Calculated properties

Q: What does r²SCAN+rVV10//rev-vdW-DF2 give for AlHI(ads) → AlH(ads) + I(ads) on Al/Cu-terminated θ-CuAl2(101) (remark: this method puts whole depositions too far uphill)?
A: The surface reaction energy ΔE, each adsorbate in its own cell is -0.24 eV.

Q: What does optB88-vdW//rev-vdW-DF2 give for the bond scission of adsorbed CH3CHCHC that gives CH3CCHC* and H* on rhodium (100) (remark: not checked against measurements)?
A: The surface reaction energy ΔE, each adsorbate in its own cell is 0.17 eV.

Q: What does HSE06-D3(BJ)//r²SCAN+rVV10 give for the reaction Ga(CH3)2* + H* → GaCH3* + CH4(g) (elimination from an adsorbed fragment; the group's CH3 leaves with the other site's H) at the two atoms of one dimer (Ge-Ga(CH3)2 and Ge-H) on otherwise H-covered Si(001)-2×1 (2.36 nm² cell) (remark: not checked against measurements)?
A: The reaction energy ΔE with the products at infinite separation is 0.72 eV, the energy of reaction to the adsorbed products, without desorption is 0.53 eV and the desorption energy of the gas-phase product is 0.19 eV.

Task: estimate the optB88-vdW//rev-vdW-DF2 result for the reaction N(CH3)2* → CH3NCH2* + H* on Al-terminated Ni2Al3(10-11) (remark: not checked against measurements).
Answer: surface reaction energy ΔE, each adsorbate in its own cell -0.26 eV

Q: What does rev-vdW-DF2 give for the reaction RuO(cymene)* → Ru(cymene)* + O* on Ru(10-11) (cymene: p-cymene) (remark: this method puts whole depositions too far uphill; an adsorbate's ring lies on the surface, and has nearly left its metal)?
A: The surface reaction energy ΔE, each adsorbate in its own cell is -0.36 eV.

Task: estimate the RPBE//rev-vdW-DF2 result for *NH3 + *I → *NH2 + *HI on the mixed Si/Ti-terminated Ti5Si3(0001) surface (remark: not checked against measurements; the program warned about an electronic state).
Answer: surface reaction energy ΔE, each adsorbate in its own cell 2.00 eV

Q: What does RPBE//r²SCAN+rVV10 give for the reaction F* + SiF3* → SiF4 (ligand's removal by a reducing agent's fragment; following SiF4 → SiF3* + F*; the grafted Si is bonded to three Ta of the surface) on bare Ta(110) (1.23 nm² cell) (remark: not checked against measurements; other bonds change too)?
A: The reaction energy with products at infinite separation is 0.99 eV, the pre-desorption reaction energy (to adsorbed products) is 0.10 eV and the desorption energy of the gaseous product is 0.89 eV.

Task: estimate the RPBE//rev-vdW-DF2 result for HCOOH* dissociation to CHOH* and O* on the Mo(321) surface at a Cp precoverage of 2.4 nm⁻² (surface cell area 1.67 nm²) (remark: not checked against measurements; the layer has a lower arrangement that the search missed).
Answer: surface reaction energy ΔE, each adsorbate in its own cell -1.08 eV

Q: What does r²SCAN+rVV10//rev-vdW-DF2 give for the reaction SiI3CH3* → CH3* + SiI3* on Si/Ti-terminated C54-TiSi2(131) (axes a < b < c) (remark: not checked against measurements; an adsorbate has partly split)?
A: The surface reaction energy ΔE, each adsorbate in its own cell is -0.11 eV.

Task: estimate the RPBE//rev-vdW-DF2 result for the reaction TaCp(CO)2* → TaCp(CO)* + CO* on N-terminated ε-TaN(10-11) (remark: this method puts whole depositions too far uphill; a pose with a barely broken bond is lower).
Answer: surface reaction energy ΔE, each adsorbate in its own cell -0.33 eV

Q: What does RPBE//rev-vdW-DF2 give for the dissociation of adsorbed CoH into adsorbed Co and adsorbed H on Co/Si-terminated CoSi2(110) (remark: this method puts whole depositions too far uphill)?
A: The surface reaction energy ΔE, each adsorbate in its own cell is -0.15 eV.

Task: estimate the HSE06-D3(BJ)//r²SCAN+rVV10 result for the etch step (*Ge)GeBr3 + Cl2(g) → *GeCl + GeBr3Cl(g) (Cl2 breaking the last Ge-Ge back bond; once the site has reacted with 2 Br2) on Ge(100)(2×1) with two Br atoms per dimer (one on each Ge) (1.28 nm² surface cell) (remark: not checked against measurements; includes the strain of a crowded layer; may include the relief of strain in an etched pit).
Answer: net energy change from isolated reactants to isolated products -3.28 eV

Q: What does r²SCAN+rVV10 give for the etch step (*Si)2(*SiH)Si• + FNO(g) → (*Si)2(*SiH)SiF + NO(g) (the dangling bond taking F from FNO) on Si(100)(2×1) with two H atoms per dimer (one on each Si) (1.18 nm² surface cell) (remark: not checked against measurements; other bonds change too)?
A: The net energy change from isolated reactants to isolated products is -2.89 eV, the energy of the adsorbed products relative to the separated reactants is -4.54 eV and the desorption energy of the gas-phase product is 1.65 eV.

Q: What does r²SCAN+rVV10 give for the etch step (*N)2Si(OH)2 + H2O(g) → (*N)Si(OH)3 + *NH (H2O breaking the Si-N back bond; once the site has reacted with 1 H2O; the site also has a dative bond to *NH2) on OH/NH-terminated β-Si3N4(0001) (6.0 OH/nm², 6.0 NH/nm²) (1.50 nm² surface cell) (remark: not checked against measurements; other bonds change too; the surface is metastable, as it has a lower form)?
A: The product energy relative to the separated reactants at the best site found is -1.94 eV.

Q: What does PBE0-D3(BJ) on r²SCAN+rVV10 geometries give for the reaction Zn-O + H2 → Zn-H + H-O of one molecule with one Zn-O bond in amorphous-phase ZnSnO3 (at a representative 2.07 Å Zn–O bond, attacked Zn coordinated by 4 O, leaving O by 3 Zn and 1 Sn at 80°, 109° and 125° to the bond) (remark: the same calculation in r2SCAN+rVV10 missed its lab check on reaction energies; a learned potential made the glass; other bonds change too; the search is unsure in glasses with a metal; reducing the cations instead may be far more favourable; the energy may include a settling of the glass)?
A: The ΔrE relative to the infinitely separated molecule and glass, negative if exoergic is 1.57 eV.

Task: estimate the r²SCAN+rVV10//rev-vdW-DF2 result for the reaction Pt(CH3)2(Cp)* → Pt(CH3)(Cp)* + CH3* on Pt(111) (remark: this method puts whole depositions too far uphill; an adsorbate's ring lies on the surface, and has nearly left its metal).
Answer: surface reaction energy ΔE, each adsorbate in its own cell -0.34 eV

Q: What does optB88-vdW//rev-vdW-DF2 give for H2(ads) → 2 H(ads) on Si-terminated Mo3Si(110), Si precoverage 8.9 nm⁻² (surface cell area 1.35 nm²) (remark: not checked against measurements)?
A: The surface reaction energy ΔE, each adsorbate in its own cell is -0.71 eV.

Q: What does r²SCAN+rVV10 give for the reaction O-W(NtBu)2(NMe2)* + O3 → O-W(NtBu)2(NMeCH2-OOOH)* (oxidant's insertion; following O-H* + W(NtBu)2(NMe2)2 → O-W(NtBu)2(NMe2)* + HNMe2; the grafted W is bonded to one O of the surface) on α-cristobalite SiO2(101) with 4.9 single silanols per nm² (1.63 nm² cell) (remark: not checked against measurements)?
A: The reaction energy relative to the separated reactants is -2.05 eV and the energy of the product at the best site found, relative to the separated reactants is -2.57 eV.

Q: What does rev-vdW-DF2 give for the reaction ZrCpCl3* + SiH3* → ZrCpCl2* + SiH3Cl* on Si-terminated ZrSi2(021) (axes c < a < b) (remark: this method puts whole depositions too far uphill)?
A: The surface reaction energy ΔE, each adsorbate in its own cell is 0.52 eV.

Q: What does r²SCAN+rVV10 give for the reaction Mg-O + NH3 → Mg-NH2 + H-O of one molecule with one Mg-O bond in amorphous-phase MgSiO3 (at one 1.97 Å bond chosen for a low-lying TS, where the attacked Mg has 4 O neighbors and the leaving O has 1 Si and 2 Mg, at 91° and 141° to the bond) (remark: this method missed its lab check on reaction energies; a learned potential made the glass; other bonds change too; the search is unsure in glasses with a metal; the attacked bond doesn't fully break)?
A: The ΔrE relative to the infinitely separated molecule and glass, negative if exoergic is -0.24 eV.

Q: What does rev-vdW-DF2//r²SCAN+rVV10 give for the reaction Si2Cl6 → SiCl3* + SiCl3* (dissociative adsorption; SiCl3 = trichlorosilyl) on rutile-TiO2(110), adsorbate-free (1.15 nm² surface cell) (remark: not checked against measurements; sensitive to the slab's thickness)?
A: The reaction energy relative to the separated reactants is -1.41 eV.

Q: What does ωB97M-V//r²SCAN+rVV10 give for the ligand transfer F* + SiCl4 → Cl* + SiFCl3, which hands Cl to a top Ga atom (originally bonded to 5 F; already with 1 Cl in place of as many F) on fivefold site of GaF3(01-12) (2.01 nm² surface cell) (remark: not checked against measurements; other bonds change too)?
A: The reaction energy before product desorption, relative to the separated reactants is -1.29 eV.

Q: What does rev-vdW-DF2//r²SCAN+rVV10 give for the reaction O-H* + AlCl3 → O-AlCl2* + HCl (first ligand exchange) on hydroxylated monoclinic HfO2(-111), with 2.3 terminal OH, 2.3 bridging OH and 2.3 H2O per nm² (1.31 nm² cell) (remark: not checked against measurements; other bonds change too)?
A: The net energy change from isolated reactants to isolated products is -1.78 eV, the ΔE (separated reactants → adsorbed products, before desorption) is -2.41 eV and the desorption energy of the gas-phase product is 0.63 eV.

Task: estimate the r²SCAN+rVV10//rev-vdW-DF2 result for the reaction Hf(CH3O)(MeCp)2(CH3)(NH3)* → Hf(CH3O)(MeCp)2(CH3)* + NH3* on Hf/N-terminated HfN(100) (remark: this method puts whole depositions too far uphill).
Answer: surface reaction energy ΔE, each adsorbate in its own cell -0.07 eV